DFT results

Task: estimate the r2SCAN result for Ta in hcp Ru at the symmetric tilt grain boundary with boundary plane (20-21) and rotation axis [1-210] (one solute per 0.72 nm² of GB, occupying the Ru site that is most compressed) (remark: this method missed its lab check).
Answer: E_seg relative to a substitutional site in bulk Ru (negative if bound) 0.12 eV